Formula & Space group & Case & Theory & Result & observed \\
\hline
paraelectric LiNbO₃ & - & +2% uniaxial strain along [1-100] & HSE06@PBE & calculated band gap 4.49 eV & unstrained LiNbO3 (R3c): optical gap 3.8 eV (single crystal, approximate, absorption edge at 330 nm) \\
trigonal Bi₂SbSe₃ & No. 156 & +1% biaxial strain in the (0001) plane & PET-OMAD-S+D3(BJ) (machine-learned potential) & volume 26.9 Å³/atom & - \\
trigonal InGaAlAs₃ (indium gallium aluminum arsenide) & No. 156 & +1.8% shear strain between [0001] and [11-20] & GGA-PBE & energy relative to the unstrained cell 0.761 meV/atom; shear stress 0.530 GPa & - \\
rhombohedral Si₇C₆Ge & No. 160 & at 8 GPa & rSCAN & density of states within about 0.4 eV of the Fermi level 0.096 states/eV per atom & - \\
monoclinic PbWS₂Se₂ & No. 10 & - & rev-vdW-DF2 & lattice constant a 5.661 Å; lattice constant b 3.384 Å; lattice constant c 7.277 Å; density 7.370 g/cm³; mean distance to the nearest neighbour 2.525 Å; β of the conventional cell 97.72 ° & - \\
monoclinic Mg₄ZrTiO₈ (magnesium zirconium titanium oxide) & No. 12 & - & WC & calculated band gap 3.00 eV & - \\
monoclinic Hf₅Zr₂N₇ (hafnium zirconium nitride) & No. 12 & +2% biaxial strain in the (010) plane & GGA-PBE & density of states within about 0.4 eV of the Fermi level 0.317 states/eV per atom; energy relative to the unstrained cell 14.00 meV/atom; mean in-plane stress, positive in tension 9.448 GPa & - \\
ZrPI & - & two-dimensional (2D) nanosheet & LDA & lowest optical phonon at the zone centre (negative if imaginary) 92.52 cm⁻¹ & - \\